formula & symmetry & case & functional & result \\
\hline
PtNiGeSi & Pmn21 & - & PBEsol & V/N 14.1 A^3/atom \\
TaNb2N3 & Amm2 & substitutional S impurity at the N site (next to 2 Nb and 4 Ta), doped with 16.7% sulfur & AM05 & near-Fermi-level density of states (DOS, window half-width ≈ 0.4 eV) 0.191 states/eV per atom \\